Simulation summary

formula  case  functional  shortest distance from the central platinum atom to a ligand fluorine atom [Å]  longest Pt–F distance from the central atom to a ligand [Å]  narrowest F–Pt–F angle [deg]  largest ∠F–Pt–F [deg]
gaseous PtF4  name: platinum tetrafluoride  ωB97X-D3(BJ)  1.816  1.869  90  180